Computed values

DFT-r2SCAN run on non-crystalline InGaZnO4, O atom (bonded to 2 Ga and 1 Zn; 2.80 Å from the defect) at an O vacancy (charge 0; the missing O was bonded to 1 In and 3 Ga; nearest metals Ga at 1.8 Å, Ga at 2.3 Å, Ga at 2.3 Å, In at 2.4 Å and Ga at 3.6 Å) (remark: such values missed their lab check; a learned potential made the glass; it may ionize in a larger cell) finished: C_Q(¹⁷O) = 5.21 MHz, EFG asymmetry parameter η = 0.43
LAK on r2SCAN geometries run on non-crystalline In-Zn oxide of metal composition In:Zn = 1:3, O atom (bonded to 3 Zn; 2.95 Å from the defect) at interstitial H (charge -1; as a hydroxyl; nearest metals Zn at 2.3 Å, Zn at 2.3 Å, Zn at 2.4 Å, Zn at 2.5 Å and Zn at 2.7 Å) (remark: such values missed their lab check; a learned potential made the glass; it may ionize in a larger cell; metals trap two of the electrons, and in HSE06 such forms are almost never as stable as charge +1; includes a lasting rearrangement of the glass) finished: C_Q(¹⁷O) = 3.16 MHz
HSE06 on r2SCAN geometries run on amorphous 5:1:3 indium-gallium-zinc oxide, O atom (bonded to 3 In; 2.77 Å from the defect) at an O vacancy holding two H (charge +2; as one H on metal and a hydroxyl; the missing O was bonded to 3 In and 1 Zn; nearest metals In at 2.0 Å, In at 2.5 Å, In at 2.6 Å, Zn at 2.6 Å and In at 3.6 Å) (remark: such values missed their lab check; a learned potential made the glass) finished: C_Q(¹⁷O) = 6.57 MHz
DFT-r2SCAN run on amorphous In-Ga-Zn oxide (In:Ga:Zn = 4:2:3), O atom (of a hydroxyl; neighbours In at 2.26 Å (which has 5 O), In at 2.27 Å (6 O), In at 2.31 Å (4 O); H at 0.997 Å; 1.0 Å from the defect) at an O vacancy holding two H (charge +2; as one H on metal and a hydroxyl; the missing O was bonded to 3 In; nearest metals In at 2.0 Å, In at 2.2 Å, In at 2.2 Å, Ga at 3.0 Å and Zn at 3.1 Å) (remark: such values missed their lab check; a learned potential made the glass) finished: C_Q(¹⁷O) = -4.12 MHz, EFG asymmetry parameter η = 0.49
LAK on r2SCAN geometries run on amorphous 2:1:2 indium-gallium-zinc oxide, O atom (bonded to 1 Ga and 3 Zn at 1.81 to 2.07 Å), defect-free quenched configuration #1 (remark: such values missed their lab check; a learned potential made the glass) finished: C_Q(¹⁷O) = 2.60 MHz
DFT-r2SCAN run on amorphous 2:1:1 indium-gallium-zinc oxide, O atom (bonded to 3 In and 1 Zn; to 3 In without the defect; 3.48 Å from the defect) at interstitial H (charge -1; as a hydroxyl; nearest metals Zn at 2.5 Å, Zn at 2.6 Å, Ga at 2.7 Å, In at 2.8 Å and Ga at 3.0 Å) (remark: such values missed their lab check; a learned potential made the glass; the structure isn't a minimum in HSE06; metals trap two of the electrons, and in HSE06 such forms are almost never as stable as charge +1; includes a lasting rearrangement of the glass; the sign means little, as η is near 1) finished: C_Q(¹⁷O) = 3.29 MHz, EFG asymmetry parameter η = 1
HSE06 on r2SCAN geometries run on non-crystalline In-Ga oxide of metal composition In:Ga = 1:1, O atom (neighbours In at 2.11 Å (which has 5 O), In at 2.14 Å (6 O), In at 2.19 Å (5 O), In at 2.55 Å (5 O); 3.18 Å from the defect) at an O vacancy holding one H (charge +1; as H on metal; the missing O was bonded to 3 In; nearest metals In at 2.0 Å, In at 2.2 Å, In at 2.5 Å, Ga at 3.4 Å and In at 3.4 Å) (remark: such values missed their lab check; a learned potential made the glass; the sign means little, as η is near 1) finished: C_Q(¹⁷O) = -2.97 MHz, EFG asymmetry parameter η = 0.77
LAK on r2SCAN geometries run on amorphous 2:2:1 indium-gallium-zinc oxide, O atom (bonded to 4 In at 2.11 to 2.28 Å), defect-free quenched configuration #2 (remark: such values missed their lab check; a learned potential made the glass) finished: C_Q(¹⁷O) = 1.75 MHz
DFT-r2SCAN run on amorphous In-Ga-Zn oxide (In:Ga:Zn = 3:1:1), O atom (bonded to 3 In and 1 Zn; 2.69 Å from the defect) at an O vacancy (charge +2; the missing O was bonded to 3 In and 1 Ga; nearest metals Ga at 2.1 Å, In at 2.5 Å, In at 2.5 Å, In at 2.7 Å and In at 3.3 Å) (remark: such values missed their lab check; a learned potential made the glass) finished: C_Q(¹⁷O) = -3.42 MHz, EFG asymmetry parameter η = 0.74
LAK on r2SCAN geometries run on non-crystalline In-Zn oxide of metal composition In:Zn = 1:1, O atom (bonded to 4 In; 3.91 Å from the defect) at an O vacancy holding one H (charge -1; as H on metal; the missing O was bonded to 3 In and 1 Zn; nearest metals In at 1.7 Å, In at 2.3 Å, In at 2.5 Å, In at 2.5 Å and Zn at 3.5 Å) (remark: such values missed their lab check; a learned potential made the glass; it may ionize in a larger cell; metals trap two of the electrons, and in HSE06 such forms are almost never as stable as charge +1) finished: C_Q(¹⁷O) = -2.21 MHz
LAK on r2SCAN geometries run on non-crystalline Ga-Zn oxide of metal composition Ga:Zn = 2:1, O atom (bonded to 1 Ga and 2 Zn at 1.80 to 1.98 Å), defect-free quenched configuration #1 (remark: such values missed their lab check; a learned potential made the glass) finished: C_Q(¹⁷O) = 4.52 MHz
HSE06 on r2SCAN geometries run on amorphous 10:1:1 indium-gallium-zinc oxide, O atom (bonded to 3 In at 2.07 to 2.18 Å), defect-free quenched configuration #1 (remark: such values missed their lab check; a learned potential made the glass) finished: C_Q(¹⁷O) = 5.87 MHz
LAK on r2SCAN geometries run on amorphous In-Ga-Zn oxide (In:Ga:Zn = 4:1:1), O atom (bonded to 2 In and 2 Zn; 3.15 Å from the defect) at an O vacancy (charge 0; the missing O was bonded to 1 In, 1 Ga and 2 Zn; nearest metals Ga at 1.6 Å, In at 1.7 Å, Zn at 2.4 Å, Zn at 2.5 Å and Zn at 3.5 Å) (remark: such values missed their lab check; a learned potential made the glass) finished: C_Q(¹⁷O) = -1.63 MHz
DFT-r2SCAN run on amorphous 5:1:6 indium-gallium-zinc oxide, O atom (bonded to 1 In and 2 Zn; 3.18 Å from the defect) at interstitial H (charge +1; as a hydroxyl; nearest metals Zn at 2.5 Å, In at 2.6 Å, In at 2.7 Å, In at 3.1 Å and Ga at 3.2 Å) (remark: such values missed their lab check; a learned potential made the glass) finished: C_Q(¹⁷O) = 4.27 MHz, EFG asymmetry parameter η = 0.26
HSE06 on r2SCAN geometries run on non-crystalline In-Ga oxide of metal composition In:Ga = 1:5, O atom (bonded to 1 In and 3 Ga at 1.86 to 2.54 Å), defect-free quenched configuration #2 (remark: such values missed their lab check; a learned potential made the glass) finished: C_Q(¹⁷O) = -2.31 MHz
LAK on r2SCAN geometries run on non-crystalline In-Zn oxide of metal composition In:Zn = 2:1, O atom (bonded to 4 In; to 3 In without the defect; 2.63 Å from the defect) at an O vacancy holding two H (charge 0; as two H on metals; the missing O was bonded to 4 In; nearest metals In at 2.1 Å, In at 2.2 Å, In at 2.7 Å, In at 3.0 Å and In at 3.5 Å) (remark: such values missed their lab check; a learned potential made the glass; the structure isn't a minimum in HSE06) finished: C_Q(¹⁷O) = 1.30 MHz